First-principles data

Q: What does r2SCAN give for Fe3Zn (No. 221)?
A: The energy of formation is 0.01 eV per atom.

Task: estimate the r2SCAN result for SrLaAg3 (Cmcm).
Answer: bulk modulus 45 GPa

Q: What does r2SCAN give for Ti5Sn (No. 65)?
A: The field gradient Vzz (Sn) is 3.04 ×10²¹ V/m² and the field gradient's asymmetry (Sn) is 0.02.

Q: What does r2SCAN give for Ti2CrFeIr2Al2 (P-4m2)?
A: The nearest neighbours (Ti–Fe) is 2.58 Å, the nearest neighbours (Ti–Ir) is 2.58 Å, the nearest neighbours (Fe–Al) is 2.59 Å, the nearest neighbours (Ir–Al) is 2.59 Å and the nearest neighbours (Cr–Al) is 2.65 Å.

Q: What does r2SCAN+rVV10 give for C10H12Cl2CuO6 (No. 15)?
A: The calculated least direct gap is 0.93 eV.

Task: estimate the r2SCAN result for CuFeCrTe4 (No. 91).
Answer: electrons per atom (filled shells, Te 5s) 1.8, band centre from the Fermi level (filled shells, Te 5s) -11.51 eV, electrons per atom (filled shells, Te 5p) 4.5 and band centre from the Fermi level (filled shells, Te 5p) -3.15 eV

Task: estimate the r2SCAN+U result for Sr8CaCu4Re3O24 (No. 221).
Answer: mean Bader basin volume (Sr) 16.5 Å³, mean Bader basin volume (Ca) 9.9 Å³, mean Bader basin volume (Cu) 8.3 Å³, mean Bader basin volume (Re) 8.3 Å³ and mean Bader basin volume (O) 12.9 Å³

Task: estimate the r2SCAN result for SrCoPdAl5 (No. 44).
Answer: colour CIELAB (L*) 77, colour CIELAB (a*) 0.00, colour CIELAB (b*) 1 and colour CIELAB (C*) 1